Calculated properties

Within r²SCAN, B₂MgSi (space group No. 131) is found to have an E_form of 0.15 eV per atom. Within r²SCAN, LaMoO5 (space group P-1) is found to have a net spin moment of 0.00 μ_B/atom. Within r²SCAN, HfZr3O8 (space group I-42m) is found to have an ion-clamped dielectric constant (r²SCAN) of 4.99. B₁₄₄BeO₂₃ (space group No. 8) was studied in r²SCAN, where its E_form equals -0.70 eV per atom. O₁₄P₂Sb₃Sc (space group No. 166) was studied in r²SCAN+rVV10, where its modulus of elasticity in shear equals 70 GPa and its elastic modulus equals 179 GPa. Fe₄O₅ (space group No. 63) was studied in r²SCAN+U, where its modulus of elasticity in shear equals 69 GPa and its elastic modulus equals 186 GPa. The (001) surface of NiPt3Si4 (space group P21/m) (no spin) was studied in r²SCAN, where its E_vac − E_F equals 4.95 eV. Within r²SCAN, LuSb3O9 (space group P21/m) is found to have a net spin moment of 0.00 μ_B/atom. Al₃CsGe₃O₁₁ (space group No. 4) was studied in r²SCAN, where its mass per unit volume equals 3.58 g/cm3, its energy relative to the most stable decomposition products equals 26 meV per atom and its E_coh per atom equals 5.49 eV per atom. BaIn₂Te₄ (space group No. 97) was studied in r²SCAN, where its net spin moment equals 0.00 μ_B/atom. Within rev-vdW-DF2, Mo₂Te₃ (space group No. 12) is found to have an E_form of -0.18 eV per atom. The (100) surface of YbNi2As2 (space group P4/nmm) (no spin) was studied in r²SCAN, where its E_vac − E_F equals 4.21 eV. Within the study of a defect in HSE06 (with r²SCAN's lattice and size correction), Va(O) in LaNdO₃ (space group No. 33) (remark: 4f levels left out) is found to have a depth of the defect donor level from the conduction band edge (HSE06 hybrid functional) of 1.16 eV and a distance of the deepest charge transition level from the closer band edge, calculated with HSE06 of 2.11 eV. Cu2MgSiTe4 (space group I-42m) was studied in the study of doping limits (r²SCAN, against HSE06's band edges), where its p-type pinning level E_pin − E_VBM equals -0.05 eV and its n-type doping limit (E_CBM − E_F) equals 0.96 eV. Within G0W0 from r²SCAN, BiO₄Sc (space group No. 13) is found to have a computed G₀W₀ gap of 2.72 eV. Cu₂DyLuO₄ (space group No. 164) was studied in r²SCAN, over all directions, where its average electron effective mass equals 0.73 m0. Within HSE, MnNi₃O₆ (space group No. 146) is found to have a computed smallest valence-to-conduction band separation at the same k-point of 2.50 eV, a mass per unit volume of 5.90 g/cm3 and an energy relative to the most stable decomposition products of 82 meV per atom. Within r²SCAN+rVV10, Sb₂Sr₁₀Te₇ (space group No. 119) is found to have a net spin moment of 0.00 μ_B/atom. Within HSE, Al₅GdLu₂O₁₂ (space group No. 98) is found to have a computed smallest valence-to-conduction band separation at the same k-point of 6.26 eV. The (211) surface of Hf3TaRu4 (space group Im-3m) was studied in r²SCAN, where its surface energy γ equals 2.56 J/m2. Within r²SCAN, ReSi₄W₇ (space group No. 123) is found to have an E_form of -0.16 eV per atom. cubic perovskite cesium tin chloride was studied in r²SCAN+rVV10, where its mass per unit volume equals 3.53 g/cm3, its energy relative to the most stable decomposition products equals 27 meV per atom and its E_coh per atom equals 3.33 eV per atom. Experiment gives CsSnCl3 (monoclinic, P21/c) a density of 3.45 g/cm³ (single crystal, directly measured density). Within GGA-PBEsol, Ba₃Ga₃O₁₄Si₂V (space group No. 150) is found to have a compression modulus of 101 GPa. CsHf₂N₃ (space group No. 164) was studied in HSE, where its computed energy gap equals 2.05 eV. Within r²SCAN, BaFLiTe (space group No. 129) is found to have an E_form of -2.59 eV per atom. Within r²SCAN, Au₃Ir₁₀Ni₅ (space group No. 164) is found to have a mass per unit volume of 18.63 g/cm3, an energy relative to the most stable decomposition products of 74 meV per atom, an E_coh per atom of 5.76 eV per atom and a D(E_F) of 0.88 per eV per atom. Within the study of adsorption in HSE06+D4 (starting from r²SCAN's structures), Ag₃LiO₆Ti₂ (100) (space group No. 12) (slab: large) is found to have an E_ads of CO (HSE06+D4) of -0.46 eV. AsGa₂O₈V (space group No. 38) was studied in r²SCAN, where its compression modulus equals 105 GPa. ordered TiGe₀.₇₅Si₀.₂₅ (space group No. 11) was studied in r²SCAN, where its net spin moment equals 0.00 μ_B/atom. Within HSE, IrLa₁₂Nb₃O₂₈ (space group No. 6) is found to have a computed energy gap of 1.36 eV. SrGeO2 (space group P21/m) was studied in GGA-PBEsol, where its average volume per atom equals 18.0 Å3/atom. Within r²SCAN+rVV10, thortveitite-type In2Ge2O7 (space group C2/m) is found to have a compression modulus of 151 GPa.